Computed values

Task: estimate the r²SCAN+rVV10 result for the band of the antisymmetric stretch of H bonded to Mo and Si (mixed with the symmetric stretch of H bonded to Mo and Si; one mode per cell) at the reacting site after the step SiH3* → SiH2* + H* (earlier: SiH4 dissociates at its bond to H) on bare molybdenum (110) substrate (1.1 nm² cell) (remark: the product may have lower forms).
Answer: share of the named motion in the band 61 %

Task: estimate the r²SCAN+rVV10 result for the band of the rock of CH3 bonded to N (the 4th highest in wavenumber of 4 such; 5 modes per cell) at the reacting site after the step N-H* + Hf(NMe2)4 → N-Hf(NMe2)3* + HNMe2 on amorphous Si3N4 with 4.3 NH2 and 4.3 NH per nm² (1.2 nm² cell) (remark: one small patch, and a learned potential made the glass; the product may have lower forms).
Answer: share of the named motion in the band 79 %

Q: What does r²SCAN+rVV10 give for the band of the rock of CH3 bonded to Si (mixed with the motion of the slab's own bonds; the 3rd highest in wavenumber of 3 such; one mode per cell) at the reacting site after the step O-H* + SiMe3(NMe2) → O-SiMe3* + HNMe2 on alpha-cristobalite SiO₂ (101) surface carrying 4.9 × 10¹⁴ single silanols/cm² (1.6 nm² cell) (remark: the product may have lower forms; less sure, as it couples to atoms that were held)?
A: The share of the named motion in the band is 50 %.

Q: What does r²SCAN+rVV10 give for the band of the skeletal bend at CH bonded to two C and Ru (mixed with the antisymmetric Ru-C stretch of CH bonded to two C and Ru; 3 modes per cell) at the reacting site after the step RuCp2 → C10H9Ru* + H* (RuCp2 dissociates at a C-H bond of a ring) on Ru(0001) surface with a (2×2) overlayer of O in hcp hollows at 0.25 ML coverage (1.0 nm² cell) (remark: the product may have lower forms)?
A: The share of the named motion in the band is 58 %.

Task: estimate the r²SCAN+rVV10 result for the band of the rock of CH3 bonded to Ga (mixed with the rock of CH3 bonded to Ir; the highest in wavenumber of 3 such; one mode per cell) at the reacting site after the step GaMe3 → GaMe2* + Me* on bare iridium (111) substrate (1.0 nm² cell) (remark: the product may have lower forms).
Answer: share of the named motion in the band 66 %

Task: estimate the r²SCAN+rVV10 result for the band of the Si-O stretch of O bonded to three Al and Si (mixed with the symmetric Al-O stretch of O bonded to three Al and Si; one mode per cell) at the reacting site after the step SiMe3(NMe2) → SiMe3* + NMe2* on bare α-Al₂O₃(0001) slab (1.4 nm² cell) (remark: other bonds also changed, which the equation doesn't show; the product may have lower forms; less sure, as it couples to atoms that were held).
Answer: share of the named motion in the band 44 %

Q: What does r²SCAN+rVV10 give for the band of the rock of CH3 bonded to N (mixed with the antisymmetric N-C stretch of CH3 bonded to N; the 2nd highest in wavenumber of 3 such; 10 modes per cell) at the reacting site after the step Hf(NMe2)4 → Hf(NMe2)3* + NMe2* on clean GaN(101̄0) (1.0 nm² cell) (remark: the product may have lower forms)?
A: The share of the named motion in the band is 78 %.

Task: estimate the r²SCAN+rVV10 result for the band of the symmetric Ga-C stretch of CH2 bonded to C and Ga (2 modes per cell) at the reacting site after the step O-H* + GaEt3 → O-GaEt2* + C2H6 on hydroxylated monoclinic HfO₂(1̄11) slab carrying 2.3 bridging and 2.3 terminal OH groups per square nanometer (1.3 nm² cell) (remark: the product may have lower forms; less sure, as it couples to atoms that were held).
Answer: share of the named motion in the band 41 %

Q: What does r²SCAN+rVV10 give for the band of the umbrella of CH3 bonded to C (mixed with the wag of CH2 bonded to C and N; 2 modes per cell) at the reacting site before the step O-SiH2(NEt2)* + H2O → O-SiH2(OH)* + HNEt2 (earlier: SiH2(NEt2)2 binds at O-H and loses NEt2 as HNEt2) on a-InGaZnO₄ (6.9 OH/nm²) (1.2 nm² cell) (remark: one small patch, and a learned potential made the glass)?
A: The share of the named motion in the band is 79 %.